First-principles data

- tetragonal Zr<sub>3</sub>Se<sub>2</sub> in I4/mmm: PBEsol (remark: without LO-TO splitting) ω<sub>max</sub>(Γ) 244 1/cm
- KNaTl2O2 in Cm: SevenNet-l3i5 (machine-learned potential) (remark: without LO-TO splitting) ω<sub>max</sub>(Γ) 322 1/cm
- tetragonal Y<sub>3</sub>Ni<sub>2</sub>Zn in P4/mmm: PBEsol (remark: without LO-TO splitting) ω<sub>max</sub>(Γ) 185 1/cm
- tetragonal Ca<sub>4</sub>YSe<sub>5</sub> in I4/mmm: PET-MAD-S 1.6 (machine-learned potential) (remark: without LO-TO splitting) ω<sub>max</sub>(Γ) 216 1/cm
- trigonal Pt<sub>2</sub>PdSn<sub>6</sub> in P-3m1: PET-OMat-S (machine-learned potential) (remark: without LO-TO splitting) ω<sub>max</sub>(Γ) 139 1/cm
- tetragonal Pt<sub>4</sub>Si in P4/nmm: PBEsol (remark: without LO-TO splitting) ω<sub>max</sub>(Γ) 417 1/cm
- orthorhombic CaZnO<sub>2</sub> in Pnma: MACE-MPA-0 (machine-learned potential) (remark: without LO-TO splitting) ω<sub>max</sub>(Γ) 578 1/cm
- BaMgAg in I4/mmm: PBEsol (remark: without LO-TO splitting) ω<sub>max</sub>(Γ) 216 1/cm
- orthorhombic HfTi<sub>2</sub>Sb in Cmcm: PBEsol (remark: without LO-TO splitting) ω<sub>max</sub>(Γ) 292 1/cm
- Y2PdGa in P4/mmm: PBEsol (remark: without LO-TO splitting) ω<sub>max</sub>(Γ) 177 1/cm
- SrLaAu3 in Cmcm: PET-MAD-S 1.6 (machine-learned potential) (remark: without LO-TO splitting) ω<sub>max</sub>(Γ) 136 1/cm
- rhombohedral CdAt<sub>2</sub> in R-3m: PET-MAD-S 1.6+D3(BJ) (machine-learned potential) (remark: without LO-TO splitting) ω<sub>max</sub>(Γ) 127 1/cm